Simulation summary

compound & symmetry & case & theory & remark & result & lab value \\
\hline
Ge₄Rh & P3₁21, no. 152 & (101̄0) facet, slab thickness = 3.6 Å & WC & - & density of states within about 0.2 eV of the Fermi level 0.456 states/eV per atom & - \\
SnGeBi4Te8 & P2/m & sheet, 1 layer & LDA & - & electron affinity 4.48 eV & - \\
ScAgSn & P63mc & Sb substituting for Sn, 1 in 12 & WC & - & density of states within about 0.4 eV of the Fermi level 0.345 states/eV per atom & - \\
CNbRuZr & P6̄m2, no. 187 & (112̄0) facet, slab thickness = 7.8 Å & r2SCAN+SOC & - & density of states within about 0.2 eV of the Fermi level 0.498 states/eV per atom & - \\
PPd₅Sn & P4/mmm, no. 123 & In replacing Sn (InSn), site fraction 1/4 & LDA & doubtful: it includes the strain energy of another functional's geometry & substitution energy -0.16 eV & - \\
Ga5P2Sb3 & R3m & (11-20) surface, 6.2 Å film & r²SCAN & - & mean distance to the nearest neighbour 2.468 Å; distance between the film's outermost nuclei 4.938 Å; shortest distance between two atoms 2.319 Å & - \\
Sn4CdHgSe2Te4 & C2 & - & OFR2 & - & density of states within about 0.4 eV of the Fermi level 0.333 states/eV per atom & - \\
BPd₆Y₂ & R3̄m, no. 166 & (101̄1) facet, slab thickness = 9.7 Å & mBEEF & - & calculated band gap 0.00 eV & - \\
CuNiSi₂Zr & I4̄m2, no. 119 & (100) facet, slab thickness = 5.6 Å & HISS+SOC & - & work function 4.61 eV & - \\
HgPH3 & P21/m & sheet, 2 layers & HISS+SOC & - & share of 589 nm light that the free film absorbs 0.000 %; share of 193 nm light that the free film absorbs 10.10 % & - \\
AlBi₂O₆Sc & P2₁/c, no. 14 & (010) facet, slab thickness = 5.6 Å & HISS & - & ionization potential 6.28 eV & - \\
In3P2As & Pm & - & mBEEF & doubtful: it includes the strain energy of another functional's geometry & energy of formation -0.31 eV per atom & - \\
Cl₅Fr₂OW & I4mm, no. 107 & - & HISS & - & density of states within about 0.2 eV of the Fermi level 0.504 states/eV per atom & - \\
Al₂Ge₂O₇ & P2₁/c, no. 14 & (010) facet, slab thickness = 14.4 Å & HSEsol & - & calculated band gap 4.90 eV & - \\
Au₈CaPd₄ & C2/m, no. 12 & neutral interstitial Au (Auᵢ), pure-element reservoirs, 26-atom supercell & BLYP & doubtful: it includes the strain energy of another functional's geometry & defect formation energy 2.93 eV & - \\
NbO₈Sc₂Ta & P2, no. 3 & - & HSE03 & - & calculated widest gap near the Fermi level 5.020 eV; calculated gap between filled and empty levels 5.020 eV & - \\
AgCu₂In₂Ni & P3m1, no. 156 & - & optPBE-vdW & doubtful: it includes the strain energy of another functional's geometry & energy of formation 0.05 eV per atom & - \\
Al₄As₂InSb₃ & Cm, no. 8 & - & PBEsol & - & longitudinal speed of sound in a polycrystal 4.657 km/s; transverse speed of sound in a polycrystal 2.591 km/s; elastic Debye temperature 285.2 K & - \\
AgSe2O5 & P-1 & neutral Cu interstitial, 32-atom cell & rVV10 & doubtful: a label or description may not fit the structure that was computed & net spin moment of the cell 1 μB; largest spin moment on one atom 0.503 μB & - \\
AlMgRh₂ & P4/mmm, no. 123 & (110) facet, slab thickness = 4.2 Å & PET-OMAD-S (machine-learned potential) & - & surface energy 1.95 J/m² & - \\
BPt₂ & Fddd, no. 70 & neutral interstitial Pt (Ptᵢ), periodic cell with 24 atoms & rev-vdW-DF2 & - & density of states within about 0.4 eV of the Fermi level 0.385 states/eV per atom & - \\
Fe₃TaV₂ & P4/mmm, no. 123 & neutral Ta monovacancy (v_Ta), pure-element reservoirs, 24-atom supercell & PBEsol & doubtful: the cells may be in different spin or electronic states, so their differences needn't come from the stated change & defect formation energy 3.45 eV & - \\
La₄N₂O & R3̄m, no. 166 & (112̄0) facet, slab thickness = 7.2 Å & r²SCAN & - & work function 2.52 eV & - \\
Ag₆Au₃Ni₂Rh & Cmmm, no. 65 & - & LDA & - & density of states within about 0.4 eV of the Fermi level 0.980 states/eV per atom & - \\
SSe₅Sn₂Ta & Cm, no. 8 & 2D sheet, number of layers: 2 & HSE12 & doubtful & work function 5.32 eV & - \\
IrLa₃ & Pnma, no. 62 & (100) facet, slab thickness = 7.3 Å & PBEsol & - & work function 2.96 eV & - \\
BaAl2S4 & I422 & (100) surface, 7.7 Å film & PBEsol & - & calculated band gap 3.53 eV & bulk BaAl2S4 (cubic, Pa-3): band gap = 4.1 eV \\
Pd₂Sc₃Zn₃ & P6̄2m, no. 189 & - & r²SCAN & - & energy of formation -0.61 eV per atom & - \\
Mo₅Sc & C2/m, no. 12 & (100) facet, slab thickness = 4.8 Å & MACE-MPA-0 (machine-learned potential) & - & surface energy 3.27 J/m² & - \\
ZrTi2Nb2N5 & I4mm & (110) surface, 6.5 Å film & HSE06 & doubtful: it includes the strain energy of another functional's geometry & surface energy 1.41 J/m² & - \\
praseodymium oxytelluride (Pr₂O₂Te) & I4/mmm, no. 139 & (101) facet, slab thickness = 3.8 Å & PBEsol+SOC & - & work function 2.52 eV & - \\
Al₂Cu₃InSe₆ & C2, no. 5 & - & rev-vdW-DF2 & doubtful: it includes the strain energy of another functional's geometry & energy of mixing from CuAlSe2 and CuInSe2 in the P-4m2 structure -8.227 meV/atom & - \\